- solid Mn(tmeda)(C4H14NSi2)2 (C4H14NSi2 has SMILES C[SiH](C)[N-][SiH](C)C), molecular solid, P21/c, 4 f.u. per primitive cell: rev-vdW-DF2 mean bond length ⟨d(Mn–N)⟩ 2.157 angstrom, shortest C···C contact between neighboring molecules 3.26 angstrom, shortest H···H contact between neighboring molecules 2.16 angstrom, shortest non-bonded C...H distance between molecules 2.87 angstrom